compound & system & theory & remark & binding energy (positive if bound) relative to interstitial H 9.1 Å into the In0.5Ga0.5As (Fermi level at the VBM of In0.5Ga0.5As) [eV] & binding energy (positive if bound) relative to interstitial H 9.1 Å into the In0.5Ga0.5As (Fermi level at mid-gap of In0.5Ga0.5As) [eV] \\
\hline
As dangling bond (backed by one Al, one Ga and one In) with added H near the interface of Al2O3 on As-terminated In0.5Ga0.5As(001) & bottom As-terminated (001) In₀.₅Ga₀.₅As/Al₂O₃ interface #2, site 0.8 Å into In₀.₅Ga₀.₅As & HSE06 & one site in one model; the defect moves or rebonds away from this site; a lower structure may be missing; not checked against measurements & 0.40 & 0.92 \\